Simulation summary

Sr2FeOsO6 in I4/m
functional: r²SCAN+U
Js: 0.00 T

Rb2AgFeCl6 in Fm-3m
functional: r²SCAN+rVV10
Js: 0.00 T

Fe2O3 in #2
functional: r²SCAN+U
Js: 0.53 T
experiment: Fe2O3 (γ, spinel, Fd-3m): saturation magnetisation 0.5 T

WGdRa2O6 in #139
functional: r²SCAN+U
Js: 0.00 T
energy change from FM to the most stable non-FM ordering: -6 meV per magnetic atom

Cs3NiO2(O2)2 in P-1
functional: r²SCAN+U
remark: the magnetic order is undecided
Js: 0.15 T
energy change from FM to the most stable non-FM ordering: 1 meV per magnetic atom

InAu2Pa2 in #127
functional: r2SCAN
Js: 0.00 T
magnitude of the spin polarisation P at the Fermi energy: 0.0 %

Sr5Cr4O9 in Immm
functional: r2SCAN
Js: 0.00 T
energy change from FM to the most stable non-FM ordering: -312 meV per magnetic atom

FeRbBr3 in #139
functional: r2SCAN
Js: 0.00 T

VCo2O4 in #141
functional: r²SCAN+U
Js: 0.79 T
energy change from FM to the most stable non-FM ordering: -26 meV per magnetic atom
experiment: VCo2O4 (spinel, Fd-3m): saturation moment per atom 0.03 μB (4.2 K)

K2UTcO6 in Fm-3m
functional: r2SCAN
Js: 0.00 T
energy change from FM to the most stable non-FM ordering: -47.4 meV per magnetic atom

KCoH3 in Pm-3m
functional: r2SCAN
Js: 0.24 T
energy change from FM to the most stable non-FM ordering: 144 meV per magnetic atom